First-principles data

[PET-MAD (a learned potential)] O hopping along O-Si⁴⁺-O at a Si(001)/SiO2 interface, model A (around 12: Si-O-Si 136° and 139°): energy change in the hop = 0.580 eV, migration barrier = 0.909 eV